{"formula": "rhombohedral Al₂Ga₂BP₅", "sg": "#160", "xc": "r2SCAN", "directionally averaged hole effective mass (harmonic mean) [m_e]": 0.283}
{"formula": "HfTa", "sg": "Pm-3m", "case": "-1.5% biaxial strain in the (001) plane", "xc": "HSEsol", "electronic density of states near the Fermi level (within about 0.2 eV) [states/eV per atom]": 1.556, "mean carrier speed at the Fermi energy [10⁵ m/s]": 4.834, "mean in-plane normal stress in the tension-positive convention [GPa]": -0.001}